Simulation summary

According to DD-r²SCANH, monoclinic AlIn2As3 (P21) has a computed widest gap near the Fermi level of 1.265 eV and a computed gap between filled and empty levels of 1.265 eV.

According to TASK, trigonal HgCd2SSe2(11-20) surface (P3m1) (d_slab = 6.4 Å) has an ionization energy of 5.8 eV.

At the DFT (PBEsol) level, orthorhombic Cu5Au6(001) surface (Immm) (d_slab = 11.8 Å) shows a surface energy of 1.4 J/m2.

At the hybrid DFT (HSE06) level, a neutral Ga vacancy (site 3 of 3) in Ga3BN2As2 (Cm) (32-atom cell) shows a density of states within about 0.4 eV of the Fermi level of 0.084 states/eV per atom.

According to DFT (PBEsol), monoclinic CoFeLa2CGe2(010) surface (Cm) (d_slab = 4.0 Å) has a work function of 3.5 eV.

At the MS1 level, Ti3Si (Pm-3n) shows a density of states within about 0.4 eV of the Fermi level of 1.336 states/eV per atom.

According to PET-OMat-S (machine-learned potential), the point defect Li_Al (site 2 of 2) in monoclinic Zr2Al4C5 (C2/m) (1/12 substitution) has a substitution energy of 2.4 eV.

At the optPBE-vdW level, a 2D sheet of monoclinic CoTeBr (C2/m) (5-layer-thick film) shows an electron affinity of 4.7 eV.

According to hybrid DFT (HSE06), the point defect Mg_Ni in tetragonal NiPdGe (P4/nmm) (1/8 substitution) has a substitution energy of 1.7 eV.

According to DFT (r2SCAN), monoclinic SnZrO4(001) surface (C2/c) (d_slab = 7.6 Å) has a computed band gap of 3.0 eV.

According to DFT (r2SCAN), the neutral point defect v_Sr (site 2 of 2) in orthorhombic VMoSr4O8 (Cmmm) (supercell size: 28 atoms, reference: pure elements) has a formation energy of 4.2 eV.

According to DFT (PBEsol), Sr2N2F (C2/c) has a density of states within about 0.2 eV of the Fermi level of 0.324 states/eV per atom.

According to hybrid DFT (HSE06), a neutral V-on-Ti antisite in Zr2Ti2VC5 (R-3m) (40-atom cell, from the pure elements) (remark: doubtful: it includes the strain energy of another functional's geometry) has a formation energy of 1.2 eV.

At the MS1 level, monoclinic GaNa4I5(100) surface (C2/m) (d_slab = 19.7 Å) (remark: doubtful: it includes the strain energy of another functional's geometry) shows a surface energy of 0.3 J/m2.

According to DFT (r2SCAN), tetragonal Zr4N5(100) surface (I4/m) (d_slab = 10.8 Å) has a surface energy of 1.5 J/m2.

At the hybrid DFT (HSE06) level, Cu substituting for Co in WRh2Co (Amm2) (1 in 8) shows a density of states within about 0.4 eV of the Fermi level of 0.390 states/eV per atom, a spin polarisation near the Fermi level of 8.75 %, a net spin moment of the cell of 11.33 μB and a largest spin moment on one atom of 2.204 μB.

At the DFT (r2SCAN) level, the point defect P_Se (4-fold site) in rhombohedral Fe3Se4 (R-3) (1/16 substitution) shows a density of states within about 0.4 eV of the Fermi level of 0.587 states/eV per atom, a spin polarisation near the Fermi level of -13.25 %, a net spin moment of the cell of 21.65 μB and a largest spin moment on one atom of 2.102 μB.

At the DFT (PBEsol) level, tetragonal Ga3Mn2 (P4/m) shows a net magnetic moment of 1.0 μB/atom.

According to r²SCAN+rVV10, monoclinic V2AgNaO4F4 (P2/c) has a computed widest gap near the Fermi level of 1.910 eV and a computed gap between filled and empty levels of 1.910 eV.

At the PBEsol+SOC level, the point defect Ca_Mo in monoclinic MoBaO4 (C2/c) (1/4 substitution) shows a net spin moment of the cell of 3.998 μB, a largest spin moment on one atom of 0.719 μB and a largest orbital moment on one atom, in size of 0.004 μB.

At the hybrid DFT (HSE06) level, tetragonal FeNb2(100) surface (I4/mcm) (d_slab = 12.0 Å) shows a work function of 3.1 eV.

At the DFT (LDA) level, a thin film exposing the (100) face of Al2VTi (film thickness ca. 8 Å, Miller indices {110} referred to the underlying tetragonal lattice) shows a density of states within about 0.2 eV of the Fermi level of 0.771 states/eV per atom.

At the SevenNet-l3i5 (machine-learned potential) level, the neutral point defect V_P (site 2 of 2) in monoclinic Sr4P2ClBr (P2/m) (supercell size: 32 atoms, reference: pure elements) shows a formation energy of 3.2 eV.

According to DFT (PBEsol), tetragonal Hg3STe2(100) surface (I-4m2) (d_slab = 4.5 Å) has an electron affinity of 4.2 eV.